First-principles data

Hf₂TiGeO₈ (Cm) was studied in GW (G0W0@PBE), where its theoretical band gap equals 5.14 eV. Within PBEsol, YPt₂Si₂ (I4/mmm) is found to have a density of 10.59 g/cm³, a mean distance to the nearest neighbour of 2.530 Å, a lattice constant a of 4.122 Å, a lattice constant c of 9.880 Å and a mean distance from the Y site to its 16 nearest neighbours of 3.176 Å. CuSn₇O₈ (I4mm) was studied in PBE+D3(BJ), where its density equals 6.229 g/cm³, its mean distance to the nearest neighbour equals 2.189 Å, its lattice constant a equals 3.834 Å, its lattice constant c equals 37.09 Å and its mean distance from the Cu site to its 4 nearest neighbours equals 1.982 Å. Ba2TiSnO6 (Fm-3m) (+2.4% biaxial strain in the (001) plane, other dimensions held) was studied in PBEsol, where its energy relative to the unstrained cell equals 16.54 meV/atom and its mean in-plane stress, positive in tension equals 8.186 GPa.